Compound; Space group; Theory; Computed electronic band gap [eV]
SnGeO4; Pmmm; DFT-LDA; 1.02